DFT results

Task: estimate the one-shot HSE06 on r2SCAN+rVV10 orbitals and geometries result for a free-standing (100) film of 6 cation layers cut from polar orthorhombic (Pca21) ZrO2 (polar axis c, 1×2 cell, bare, doped with 1 Hf for Zr per 51 Å² cell, dopants in the outermost cation layer) (remark: not checked against measurements; the doped film is only metastable).
Answer: solution energy (taking up monoclinic HfO2 and giving off monoclinic ZrO2) 0.085 eV per Hf